DFT results

* F-43m GaP(110) on F-43m ZnS(110): r2SCAN+rVV10 Ev(GaP) - Ev(ZnS) 0.92 eV [experiment: the interface of ZnS with GaP: valence band offset 0.83 eV (GaP's edge is the higher)]
* R3m InSe(0001) on Amm2 BaTiO3(100): r2SCAN+rVV10 with HSE06 band edges Ev(InSe) - Ev(BaTiO3) 1.76 eV, Ec(InSe) - Ec(BaTiO3) -0.63 eV
* 4H SiC(0001)A/P63/mmc MoTe2(0001) heterojunction: r2SCAN+rVV10 with HSE06 band edges Ev(SiC) - Ev(MoTe2) -1.66 eV, Ec(SiC) - Ec(MoTe2) 0.27 eV
* I-42d CdSiAs2(101)/Fm-3m PbSe(100) heterojunction: r2SCAN+rVV10 with HSE06 band edges Ev(CdSiAs2) - Ev(PbSe) -0.44 eV